NbRu5Al4(1 1 0) surface (P4/mmm), 4.3-Å-thick slab by PBEsol => work function 4.71 eV
Ge6SiC(0 1 0) surface (Cm), 5.6-Å-thick slab by optB88-vdW => work function 4.60 eV
Ti2Mo3(11-20) surface (R-3m), 11.0-Å-thick slab by r2SCAN => work function 4.64 eV
PdRuF6(10-10) surface (R-3), 7.2-Å-thick slab by PBEsol => work function 6.09 eV
BaIn(0 0 1) surface (Cmcm), 5.5-Å-thick slab by mTASK => work function 1.53 eV
FeCo3Ni4(11-20) surface (R3m), 3.7-Å-thick slab by r2SCAN => work function 4.21 eV
CoRuP2(0 0 1) surface (P2_1/m), 5.8-Å-thick slab by optPBE-vdW => work function 5.37 eV
TiNiCu2, (010)-oriented film, ≈8-Å-thick layer, indices in the ordered crystal's lattice basis by mBEEF => work function 4.13 eV